* HfTiNbSn, (110) surface slab, ~12 Å thick, outermost Sn replaced by Al: HSE mean density of states in a window of roughly ±0.2 eV centred on EF 0.722 states/eV per atom
* Ti5Te [Cmmm]: DFT-LDA mean density of states in a window of roughly ±0.2 eV centred on EF 1.358 states/eV per atom
* Y5Te, (110) surface slab, slab thickness of about 13 Å: DFT-LDA mean density of states in a window of roughly ±0.2 eV centred on EF 1.414 states/eV per atom
* CoPtNi2 [P4mm]: HSE mean density of states in a window of roughly ±0.2 eV centred on EF 0.426 states/eV per atom, spin polarisation in the vicinity of the Fermi level -47.51 %, largest on-site spin moment 2.203 μ_B